Computed values

Ti5CN4 [R-3m]; r2SCAN; energy released upon reaction with solid Ni 0.00 eV per Ni atom; first-step mass gain due to Ni uptake 0.0 %